Computed values

Q: What does vdW-DF-cx give for orthorhombic lanthanum yttrium aluminum oxide (LaYAl2O6) in #44?
A: The electron effective mass m* is 0.78 m_e.

Q: What does v2-sregTM give for trigonal lithium ytterbium silver antimonide (LiYbAg2Sb2) in #164 (+1.5% biaxial strain in the (0001) plane)?
A: The density of states N(E) averaged over approximately E_F ± 0.2 eV is 0.111 states/eV per atom.

Q: What does MACE-MPA-0 (machine-learned potential) give for monoclinic ruthenium niobium carbide (Ru2Nb2C3) in #12?
A: The ΔH_f is -0.14 eV per atom.

Q: What does EAM (force field) give for monoclinic intermetallic W2Pt2AlCu in #11 (-1% biaxial strain in the (001) plane)?
A: The E_strain is 0.880 meV per atom and the mean in-plane normal stress in the tension-positive convention is -0.964 GPa.